| compound | system | theory | remark | calculated mean position of the Bi p gap level above E<sub>VBM</sub> [eV] | calculated Bi p gap-state band bottom, measured from the valence-band maximum [eV] | calculated upper edge of the Bi-p gap band vs. VBM [eV] | in-gap Bi p-level filling [%] | Bi-projected weight of the Bi p-derived gap state [%] |
|---|---|---|---|---|---|---|---|---|
| P63mc AlN containing 1.3×10²¹ cm⁻³ of Bi_N substitutional defects (2.78% of N sites) | neutral dopants on a regular lattice, r2SCAN cell of the dopant-free crystal, SOC off | r²SCAN | not checked against measurements | 1.93 | 1.68 | 2.33 | 100 | 44 |